Calculated properties

formula & case & method & mean bond length from Ce to the ligand's carbonyl O [Å] & mean bond length from Ce to water [Å] & number of hydrogen bonds donated to the outer waters & number of hydrogen bonds accepted from the outer waters \\
\hline
aqueous [Ce(C5H7O2)(H2O)6]²⁺ & dodecahedral, doublet, ligand bound by 2 carbonyl O; ligand, in any protonation state: acetylacetonate & B3LYP-D4/C-PCM with 12 explicit outer waters & 2.452 & 2.604 & 11 & 5 \\